When ilmenite-type MnNiO3 (space group R-3) (-1.6% (11-20) biaxial strain) is calculated with MACE-MPA-0+D3(BJ) (machine-learned potential), the strain energy per atom is 5.468 meV/atom and the avg. in-plane stress (+ = tension) is -5.647 GPa. When Ag7Cd (space group Cmmm) (-1% biaxial strain in the (010) plane) is calculated with DFT-LDA (remark: doubtful), the strain energy per atom is 1.210 meV/atom. When Pb2Sn2S3Se (space group R3m) (applied [0001]–[1-100] shear of +5.4%) is calculated with PET-MAD-S 1.6 (machine-learned potential), the strain energy per atom is 8.130 meV/atom and the τ is 1.803 GPa. We ran PET-MAD-S 1.6 (machine-learned potential) on LiInO2 (space group I41/amd) (-3.6% (001) biaxial strain) and found that its strain energy per atom is 22.28 meV/atom and its avg. in-plane stress (+ = tension) is -9.032 GPa. We ran PET-OMAD-S (machine-learned potential) on rock-salt BaSe (+1.5% (001) biaxial strain) and found that its strain energy per atom is 4.554 meV/atom and its avg. in-plane stress (+ = tension) is 1.311 GPa. When BaSb2O6 (space group P-31m) (+2.4% (0001) biaxial strain) is calculated with DFT (PBEsol), the strain energy per atom is 13.57 meV/atom and the avg. in-plane stress (+ = tension) is 5.824 GPa. When PdNi3Ge2Si2 (space group Pm) (+1% (001) biaxial strain) is calculated with MACE-MPA-0 (machine-learned potential), the strain energy per atom is 1.542 meV/atom and the avg. in-plane stress (+ = tension) is 1.795 GPa. We ran DFT (PBE) on BiSn (space group Fm-3m) (uniaxial strain ε = +1% along [110]) and found that its strain energy per atom is 0.185 meV/atom and its uniaxial normal stress (compression negative) is 0.201 GPa. We ran PET-OMAD-S (machine-learned potential) on Ti2Ru4RhAl3 (space group P4mm) (-2.25% biaxial strain in the (110) plane, other dimensions held) and found that its strain energy per atom is 21.81 meV/atom and its avg. in-plane stress (+ = tension) is -12.22 GPa. When ZrTiSi2 (space group Pmn21) (-1% uniaxial strain along [001]) is calculated with PET-MAD-S 1.6 (machine-learned potential), the strain energy per atom is 1.355 meV/atom and the uniaxial normal stress (compression negative) is -2.638 GPa. We ran MACE-MPA-0 (machine-learned potential) on Ta2VC3 (space group Immm) (-1.2% (001) biaxial strain) and found that its strain energy per atom is 6.008 meV/atom and its avg. in-plane stress (+ = tension) is -7.703 GPa. When CoNiGeSi (space group P21) (-1.5% biaxial strain in the (100) plane) is calculated with PET-OMat-S (machine-learned potential), the strain energy per atom is 3.963 meV/atom and the avg. in-plane stress (+ = tension) is -3.594 GPa. We ran SevenNet-0+D3(BJ) (machine-learned potential) on Sc2ZnSiO6 (space group P21/c) (applied [100]–[010] shear of +1.5%) and found that its strain energy per atom is 0.535 meV/atom and its τ is 1.156 GPa. We ran PET-OMat-S (machine-learned potential) on Fe2AsSb (space group Amm2) (biaxially strained by +3% in the (001) plane, cell otherwise fixed) and found that its strain energy per atom is 19.27 meV/atom and its avg. in-plane stress (+ = tension) is 5.928 GPa. We ran DFT (PBEsol) on BaSrHf2O6 (space group P4/mmm) (uniaxial strain ε = +1.6% along [100]) and found that its strain energy per atom is 3.334 meV/atom and its uniaxial normal stress (compression negative) is 4.843 GPa. When CoCu (space group R-3m) (uniaxially strained by +1.5% along [11-20], zero transverse strain) is calculated with MEAM (force field), the strain energy per atom is 2.332 meV/atom and the uniaxial normal stress (compression negative) is 4.187 GPa.